DFT results

According to r2SCAN, a neutral La antisite on the Zn site in La<sub>3</sub>ZnO (#74) (30-atom cell, from the pure elements) has a formation energy E<sub>f</sub> of 1.07 eV.
At the PET-MAD-S 1.6 (machine-learned potential) level, a neutral Cu antisite on the In site in Au<sub>7</sub>CuIn<sub>2</sub>Sb<sub>2</sub> (#12) (24-atom cell, from the pure elements) shows a formation energy E<sub>f</sub> of 1.46 eV.
At the HSE06 level, a neutral missing Pd atom (site 2 of 2) in CaPd<sub>6</sub>In<sub>6</sub> (#12) (26-atom cell, from the pure elements) (remark: doubtful: it includes the strain energy of another functional's geometry) shows a formation energy E<sub>f</sub> of 1.77 eV.
According to SevenNet-l3i5 (machine-learned potential), neutral interstitial C in TiIn<sub>3</sub> (#139) (36-atom cell, Ti-rich) has a formation energy E<sub>f</sub> of 0.99 eV.